crystal  space group  functional  result
FeBrCl  P63mc  r2SCAN+rVV10  computed energy band gap 1.0 eV
ordered In1.5Al0.5Te3  No. 8  r²SCAN  magnetization M 0.0 Bohr magnetons per atom
BaFe2OSe2  No. 59  r2SCAN+rVV10  computed Eg^dir 1.21 eV
NaAuO2  No. 12  GGA-PBE  ρ 7.37 g/cm3; E_hull (compound itself excluded from the hull) -114 meV atom⁻¹; cohesive energy (E_coh) 3.38 eV per atom